Calculated properties

| Formula | Space group | Case | Functional | Remark | Franck–Condon relaxation energy in charge state -1 after a vertical transition from charge state 0 [eV] |
|---|---|---|---|---|---|
| monoclinic HfO2 | P21/c | O_{i}, net spin 0 μB at charge 0 and 1 μB at charge -1 | DD-r2SCAN | a lower electronic state was found; one charge is never the lowest (negative U); from an extrapolated curve; such values missed their lab check | 3.98 |